Simulation summary

Task: estimate the r²SCAN+rVV10 result for SeBr2Cl2 [No. 121].
Answer: volume per atom 29 Å³/atom

Q: What does r²SCAN+rVV10 give for Dy2MgO2Cl4 [No. 166]?
A: The mass density is 4.77 g/cm^3 and the formation energy with respect to competing phases is 13 meV/atom.

Task: estimate the HSE06 hybrid DFT result for K3SbSe3S [No. 36].
Answer: calculated Eg^dir 2.52 eV

Q: What does r²SCAN+D4 give for GaF [No. 129]?
A: The mass density is 4.78 g/cm^3 and the DOS(EF) is 0.036 per eV per atom.

Q: What does r2SCAN meta-GGA give for KGaSnO4 [No. 59] (temperature: 300)?
A: The lattice contribution to the thermal conductivity at 300 K, maximized over direction (Boltzmann equation, r2SCAN functional) is 6.26 W m-1 K-1, the r2SCAN-BTE orientationally averaged lattice thermal conductivity at 300 K in the isotopically pure limit is 4.74 W m-1 K-1, the Γ_4ph/Γ_total of heat-carrying phonons at 300 K (r2SCAN, BTE) is 7 % and the Λ50 at 300 K (phonon BTE, r2SCAN) is 19.9 nm.

Q: What does PBEsol with the coupling to phonons give for BaPd2P4 [No. 139]?
A: The γ is 5.44 mJ/(mol K²).

Q: What does r2SCAN meta-GGA give for Heusler YPd2Sn?
A: The enthalpy of formation is -0.9 eV/atom.

Q: What does HSE06 hybrid DFT give for LiZnI7 [No. 1]?
A: The calculated E_gap is 2.1 eV.